hexagonal-diamond germanium (P6_3/mmc), [0001], [1-100] shear strain component = +1.5% by LDA -> energy relative to the unstrained cell 0.616 meV/atom, shear stress 0.590 GPa
V4O9 (Pnma), +1% uniaxial strain along [010] by MACE-MPA-0 (machine-learned potential) -> energy relative to the unstrained cell 0.446 meV/atom, uniaxial stress, positive in tension 1.103 GPa
CdHgOTe (P-4), -0.75% (001) biaxial strain by PBEsol -> energy relative to the unstrained cell 0.282 meV/atom, mean in-plane stress, positive in tension -0.220 GPa
CsRbK2Pt2Te4 (C2), -0.5% biaxial strain in the (010) plane by PET-OMat-S (machine-learned potential) -> energy relative to the unstrained cell 0.369 meV/atom, mean in-plane stress, positive in tension -0.326 GPa
KNaTl2Cl8 (I-4), -2% uniaxial strain along [100] by r²SCAN -> energy relative to the unstrained cell 0.810 meV/atom, uniaxial stress, positive in tension -0.385 GPa
Rb2AgBiBr6 (Fm-3m), -1% uniaxial strain along [111] by r²SCAN -> energy relative to the unstrained cell 0.222 meV/atom, uniaxial stress, positive in tension -0.188 GPa
Mn3Fe2Co2 (R3m), +1% biaxial strain in the (0001) plane, other dimensions held by SevenNet-0 (machine-learned potential) -> energy relative to the unstrained cell 3.751 meV/atom, mean in-plane stress, positive in tension 5.373 GPa
wurtzite indium arsenide, ε_[0001] = +3%, uniaxial by PET-MAD-S 1.6 (machine-learned potential) -> energy relative to the unstrained cell 7.657 meV/atom, uniaxial stress, positive in tension 2.876 GPa
MnPd11 (Immm), -1.6% (001) biaxial strain by PET-OMat-S (machine-learned potential) (remark: not the ground state) -> energy relative to the unstrained cell 3.073 meV/atom, mean in-plane stress, positive in tension -2.139 GPa
Pt3SSe5 (P31m), ε_[11-20] = +1.5%, uniaxial by LDA (remark: doubtful: it relaxed to a cell whose proportions differ from the given one's by over 8%) -> energy relative to the unstrained cell 1.930 meV/atom, uniaxial stress, positive in tension 2.286 GPa
Cd5S4Se (I4/m), +1% uniaxial strain along [001] by PBEsol -> energy relative to the unstrained cell 0.595 meV/atom, uniaxial stress, positive in tension 1.082 GPa
BeP2 (P21/c), +1% biaxial strain in the (010) plane by CHGNet 0.3.0 (machine-learned potential) -> energy relative to the unstrained cell 1.241 meV/atom, mean in-plane stress, positive in tension 1.037 GPa
ZrAl3-type Pd3In (I4/mmm), -1.5% biaxial strain in the (110) plane by PET-OMAD-S (machine-learned potential) -> energy relative to the unstrained cell 4.597 meV/atom, mean in-plane stress, positive in tension -3.112 GPa
TaNb3Co4P4 (Pm), +6.75% shear strain between [100] and [001] by r²SCAN -> energy relative to the unstrained cell 23.53 meV/atom, shear stress 8.951 GPa
CaPb3 (Pm-3m), -2% (001) biaxial strain by PBEsol -> energy relative to the unstrained cell 3.789 meV/atom, mean in-plane stress, positive in tension -1.092 GPa
RuO4 (C2/c), -1% biaxial strain in the (001) plane by r2SCAN+D3(BJ) -> energy relative to the unstrained cell 0.645 meV/atom, mean in-plane stress, positive in tension -0.383 GPa
Sr3Ta2O8 (R-3m), ε_[1-100] = +1%, uniaxial by MACE-MPA-0 (machine-learned potential) -> energy relative to the unstrained cell -2.862 meV/atom, uniaxial stress, positive in tension -0.507 GPa
TaNb6 (I4/mmm), +2.4% (001) biaxial strain by HSE06 (remark: doubtful) -> energy relative to the unstrained cell 13.16 meV/atom
Cd4HgZnTe6 (P3m1), ε_[0001] = +3%, uniaxial by Stillinger-Weber (force field) -> energy relative to the unstrained cell 5.161 meV/atom, uniaxial stress, positive in tension 1.700 GPa
CsRb4CuSb2 (R-3m), [0001], [1-100] shear strain component = +0.75% by r²SCAN -> energy relative to the unstrained cell 0.011 meV/atom, shear stress 0.013 GPa
CuCd2GaS4 (I-42m), ε_[001] = -1%, uniaxial by MACE-MPA-0 (machine-learned potential) -> energy relative to the unstrained cell 0.301 meV/atom, uniaxial stress, positive in tension -0.419 GPa
Hf9Ta2NbO3 (P-3m1), uniaxial strain ∥ [0001]: -2.25%, transverse dimensions constant by PET-OMat-S (machine-learned potential) -> energy relative to the unstrained cell 8.026 meV/atom, uniaxial stress, positive in tension -6.579 GPa
LaCuO3 (R-3c), ε_[0001] = -2%, uniaxial by SevenNet-l3i5 (machine-learned potential) -> energy relative to the unstrained cell 2.524 meV/atom, uniaxial stress, positive in tension -3.423 GPa
Ba3Ti2O7 (Imm2), -1% (010) biaxial strain by r²SCAN -> energy relative to the unstrained cell 2.242 meV/atom, mean in-plane stress, positive in tension -2.151 GPa
PdAu2 (C2/m), ε_[010] = -3.6%, uniaxial by r²SCAN (remark: doubtful) -> energy relative to the unstrained cell 3.766 meV/atom
CuAl2-type iron digermanide, ε_[100] = +2%, uniaxial by MACE-MPA-0 (machine-learned potential) -> energy relative to the unstrained cell 2.906 meV/atom, uniaxial stress, positive in tension 3.186 GPa
Cs2ReF6 (P-3m1), +1.5% biaxial strain in the (0001) plane, other dimensions held by CHGNet 0.3.0 (machine-learned potential) -> energy relative to the unstrained cell 1.113 meV/atom, mean in-plane stress, positive in tension 0.578 GPa
Hf2Zr6ON (Fm-3m), ε_[110] = +1%, uniaxial by SevenNet-0 (machine-learned potential) -> energy relative to the unstrained cell 0.636 meV/atom, uniaxial stress, positive in tension 1.094 GPa
Pb4Sn3S6Se (Cm), -1% uniaxial strain along [010] by SG4 -> energy relative to the unstrained cell 0.491 meV/atom, uniaxial stress, positive in tension -0.603 GPa
delta-AuSn (P63/mmc), -2% biaxial strain in the (0001) plane by LAK (remark: doubtful) -> energy relative to the unstrained cell 4.552 meV/atom
AgCdAlTe3 (Cm), -0.8% (001) biaxial strain by r²SCAN -> energy relative to the unstrained cell 0.801 meV/atom, mean in-plane stress, positive in tension -0.468 GPa
Pb2CdSSe2 (I4mm), +1.6% (001) biaxial strain by r²SCAN -> energy relative to the unstrained cell 4.464 meV/atom, mean in-plane stress, positive in tension 1.730 GPa